* wurtzite Al0.75Sc0.25N with Y on 8.33% of the cation sites, (0001) film at +2% biaxial strain, one quasi-random Al32Sc12Y4N48 cell: HSE06 on r2SCAN+rVV10 geometries (remark: this method missed its lab check) calculated band gap (counting any defect levels) 4.14 eV
* (Ca, V) co-doped layered hexagonal AlN with 4.17% Ca and 2.08% V on the cation sites, layers held flat, zero stress, one Al<sub>45</sub>Ca<sub>2</sub>VN<sub>48</sub> special quasirandom structure (SQS): HSE06 on r2SCAN+rVV10 geometries (remark: this method missed its lab check) calculated band gap (counting any defect levels) 1.67 eV
* van der Waals heterostructure of monolayer GaSe on polar monolayer Ga<sub>2</sub>Se<sub>3</sub> (α-In<sub>2</sub>Se<sub>3</sub> structure), 1×1 on 1×1 unit cells, mismatch taken up by the polar layer, its dipole directed away from GaSe, which is on the side with sixfold coordination: HSE06 on r2SCAN+rVV10 geometries (remark: not checked against measurements) calculated band gap 1.56 eV
* rutile TiO2 with 4 Al for Ti and 4 Ta for Ti in 8 formula units, lowest arrangement found, stress-free, space group P-421m: HSE06 on r2SCAN+rVV10 geometries (remark: not checked against measurements) calculated band gap 4.34 eV
* polar o-phase of Hf<sub>0.5</sub>Zr<sub>0.5</sub>O<sub>2</sub> (Pca2_1) with Ge substituting 3.12% of the cations and 3.12% of the O sites left vacant without charge compensation, zero stress, single Zr<sub>16</sub>Hf<sub>15</sub>GeO<sub>62</sub> SQS, homogeneous polarization switching via the tetragonal phase: HSE06 on r2SCAN+rVV10 geometries calculated band gap (at the transition state) 2.38 eV
* wurtzite-type AlN doped with zinc on 8.33% of the cation sites and oxygen on 8.33% of the anion sites, stress-free, single Al<sub>44</sub>Zn<sub>4</sub>N<sub>44</sub>O<sub>4</sub> special quasirandom structure, collective polarization reversal through the hexagonal-BN-like intermediate: HSE06 on r2SCAN+rVV10 geometries calculated band gap (at the transition state) 4.30 eV
* polar orthorhombic (Pca21) HfO2 with Fe on 12.5% of the cation sites and compensating vacancies on 3.12% of the O sites, stress-free, one quasi-random Hf28Fe4O62 cell, lowest unconstrained path found for polarization reversal in 32 formula units: HSE06 on r2SCAN+rVV10 geometries (remark: the saddle is unconfirmed) calculated band gap (at the transition state) 3.77 eV
* vacancy-compensated La-doped Pca2₁ Hf<sub>0.5</sub>Zr<sub>0.5</sub>O<sub>2</sub>, La on 6.25% of cation sites and vacancies on 1.56% of O sites, σ = 0, one Hf<sub>15</sub>Zr<sub>15</sub>La<sub>2</sub>O<sub>63</sub> SQS supercell, coherent polarization reversal with polar/spacer layer exchange: HSE06 on r2SCAN+rVV10 geometries calculated band gap (at the transition state) 5.19 eV
* vacancy-compensated Sr-doped Pca2₁ Hf<sub>0.5</sub>Zr<sub>0.5</sub>O<sub>2</sub>, Sr on 6.25% of cation sites and vacancies on 3.12% of O sites, (111) film, +2% epitaxial strain, one Hf<sub>15</sub>Zr<sub>15</sub>Sr<sub>2</sub>O<sub>62</sub> SQS supercell: HSE06 on r2SCAN+rVV10 geometries (remark: not checked against measurements) calculated band gap (counting any defect levels) 5.11 eV
* Lu-substituted wurtzite Al<sub>0.67</sub>Sc<sub>0.33</sub>N (2.08% cation-site substitution), zero stress, one Al<sub>31</sub>Sc<sub>16</sub>LuN<sub>48</sub> special quasirandom structure (SQS): DFT (PBEsol) (remark: the same calculation in HSE06 missed its lab check) calculated band gap (counting any defect levels) 3.24 eV
* polar orthorhombic (Pca21) ZrO2 with La on 12.5% of the cation sites, Si on 6.25% of the cation sites and compensating vacancies on 3.12% of the O sites, stress-free, one quasi-random Zr26La4Si2O62 cell: DFT (PBEsol) (remark: not checked against measurements; the polar phase is strongly distorted) calculated band gap (counting any defect levels) 3.67 eV
* wurtzite AlN with Nd on 16.7% of the cation sites, stress-free, one quasi-random Al40Nd8N48 cell, uniform polarization reversal through the layered hexagonal structure: HSE06 on r2SCAN+rVV10 geometries (remark: 4f levels left out) calculated band gap (at the transition state) 3.02 eV
* polar orthorhombic (Pca21) ZrO2 with Y on 6.25% of the cation sites, Sc on 6.25% of the cation sites and compensating vacancies on 3.12% of the O sites, stress-free, one quasi-random Zr28Y2Sc2O62 cell, lowest unconstrained path found for polarization reversal in 32 formula units: HSE06 on r2SCAN+rVV10 geometries (remark: a more distorted form of the stress-free polar phase is lower) calculated band gap (at the transition state) 5.26 eV
* HfO<sub>2</sub> (Pca2₁) doped with Ce at 6.25% of the cation sublattice, (001) film, -1% epitaxial strain, one Hf<sub>30</sub>Ce<sub>2</sub>O<sub>64</sub> SQS supercell: r2SCAN+rVV10 (remark: not checked against measurements) calculated band gap (counting any defect levels) 2.44 eV
* P21/c monoclinic phase of Hf<sub>0.5</sub>Zr<sub>0.5</sub>O<sub>2</sub> with Ca dopants on 6.25% of cation sites and W co-dopants on 6.25%, zero stress, one Hf<sub>14</sub>Zr<sub>14</sub>Ca<sub>2</sub>W<sub>2</sub>O<sub>64</sub> special quasirandom structure (SQS): HSE06 on r2SCAN+rVV10 geometries (remark: not checked against measurements) calculated band gap (counting any defect levels) 3.89 eV
* Ge-doped t-ZrO<sub>2</sub> (P42/nmc) at 6.25% of cation sites, with dopants filling successive neighbouring cation planes perpendicular to the polar-phase c axis, supercell of Zr<sub>30</sub>Ge<sub>2</sub>O<sub>64</sub>, σ<sub>ij</sub> = 0 for all components: DFT (PBEsol) (remark: not checked against measurements) calculated band gap (counting any defect levels) 4.06 eV